{"formula": "AlN", "sg": "R3m", "xc": "DFT (r2SCAN)", "strongest Raman line efficiency [×10⁻⁹ per cm per sr]": 19, "total Raman efficiency [×10⁻⁹ per cm per sr]": 78}